We ran HSE06 ΔSCF on r2SCAN geometries on O_S-V_S in molybdenite (MoS2) (P63/mmc) (2H polytype, at the measured lattice, charge 0, atom: Mo with 1 O at 2.04 Å and 4 S at 2.39 to 2.40 Å, 2.0 Å from the defect) (remark: such values missed their lab check, which had only other elements) and found that its Mo 3d binding energy shift with respect to the pristine bulk is 0.12 eV.